First-principles data

| Crystal | System | Functional | Remark | Bond length C-H [Å] | Bond length C-C [Å] | Height above the adsorbate-free surface's top heavy atom [Å] |
|---|---|---|---|---|---|---|
| hydroxylated anatase TiO<sub>2</sub>(001) at a terminal OH coverage of 4.7 nm⁻² | C atom (in C4H12NSi; bonded to 3 H and C; one of 2 alike) of the adsorbed product of the step O-H* + SiH2(NEt2)2 → O-SiH2(NEt2)* + HNEt2, 0.78 nm⁻² coverage | r2SCAN+rVV10 | the real surface's full reconstruction is left out; the product may have lower forms | 1.09 | 1.52 | 3.0 |